compound; symmetry; system; functional; remark; mean distance from Be to 3 P neighbours (for the defect's Be, 64-site cell, one k-point) [Å]
zinc-blende indium monophosphide; F-43m, cubic; vacancy–Be defect pair (Va_P–Be_In), charge state +2, C_3v symmetry; HSE06 at r2SCAN's lattice; "the defect has a further local mode, which wasn't calculated; further local modes may be missing"; 2.169